Simulation summary

1. ferroelectric orthorhombic hafnia, Mo<sub>i</sub>: r2SCAN with HSE06 band edges (remark: a lower state may be missing; less sure for a partly filled d or f shell; the host's gap may be too narrow) triple donor level (+3/+2) above E<sub>v</sub> 2.83 eV, triple donor level (+3/+2) below E<sub>c</sub> 3.25 eV, double donor level (+2/+1) above E<sub>v</sub> 3.30 eV, double donor level (+2/+1) below E<sub>c</sub> 2.79 eV, donor level (+1/0) above E<sub>v</sub> 4.14 eV, donor level (+1/0) below E<sub>c</sub> 1.94 eV
2. 4H-silicon carbide, (V<sub>Si</sub> + O<sub>C</sub>) complex, hk configuration, C(h) and Si(k) sites, total magnetic moment 2 μ_B for q = 0 and 1 μ_B for q = -1: HISS (remark: this method missed its lab check) acceptor level (0/-1) above E<sub>v</sub> 2.29 eV, acceptor level (0/-1) below E<sub>c</sub> 1.39 eV
3. substitutional H on the Se site in freestanding 2H-MoSe<sub>2</sub> monolayer: r2SCAN+rVV10+SOC (remark: such values missed their lab check) donor level (+1/0) above E<sub>v</sub> 0.25 eV, donor level (+1/0) below E<sub>c</sub> 1.21 eV, Fermi-level position of the +1/0 charge-state transition, with the vacuum level as zero -5.23 eV, acceptor level (0/-1) above E<sub>v</sub> 1.12 eV, acceptor level (0/-1) below E<sub>c</sub> 0.35 eV, Fermi-level position of the 0/-1 charge-state transition, with the vacuum level as zero -4.36 eV
4. alpha-quartz silica, Re<sub>Si</sub>, spin-polarized, total moment 2 μB at charge state +1 and 1 μB at charge state 0: HISS (remark: this method missed its lab check) donor level (+1/0) above E<sub>v</sub> 4.43 eV, donor level (+1/0) below E<sub>c</sub> 4.54 eV